1. Ga$_4$B$_2$As$_5$Sb (P3m1): DFT-r2SCAN bulk modulus B 79 GPa
2. Al$_5$PtRu$_5$Nb (I-4m2): DFT-HSE06 bulk modulus B 234 GPa
3. ordered GaSb$_{0.5}$P$_{0.5}$ (Pmc2$_1$): PET-OMAD-S+D3(BJ) (machine-learned potential) bulk modulus B 68 GPa
4. VPd6In (P4/mmm): DFT-PBEsol bulk modulus B 194 GPa
5. trirutile VTa$_2$O$_6$: DFT-r2SCAN (remark: not the ground state) bulk modulus B 211 GPa
6. Ga$_3$Zn$_3$Hf (R-3m): DFT-PBEsol bulk modulus B 89 GPa
7. Ga$_5$NP$_4$ (Imm2): GFN1-xTB (tight binding) bulk modulus B 70 GPa
8. In$_3$RbI$_4$ (Cmmm): SevenNet-0 (machine-learned potential) bulk modulus B 15 GPa
9. Au$_6$MnHf (C2/m): PET-OMat-S (machine-learned potential) bulk modulus B 136 GPa
10. La2Cu6Ga (P-3m1): PET-MAD-S 1.6 (machine-learned potential) bulk modulus B 76 GPa
11. ZrCaN$_2$ (R-3m): vdW-DF3-opt2 bulk modulus B 172 GPa
12. Au$_4$MnNb$_5$ (P4/mmm): PET-OMat-S (machine-learned potential) bulk modulus B 177 GPa